{"formula": "RhCr5", "sg": "P4/mmm", "xc": "DFT (r2SCAN)", "remark": "doubtful", "cell volume per atom [Å3/atom]": 13}
{"formula": "Ni8Pt2Fe", "case": "(100) film, about 12 Å thick, orientation given in the ordered crystal's axes, with manganese in place of the outermost platinum", "xc": "AM05", "net spin moment [μB/atom]": 1.1}
{"formula": "ZnPt3La4", "sg": "Pmm2", "xc": "hybrid DFT (HSE06)", "electronic DOS in a window of about ±0.4 eV centered on the Fermi energy [states/eV per atom]": 0.643}
{"formula": "Al2GaPAs2(001)", "sg": "Immm", "case": "5.7 Å thick film", "xc": "hybrid DFT (HSE06)", "remark": "doubtful: it includes the strain energy of another functional's geometry", "γ_surf [J m-2]": 0.9}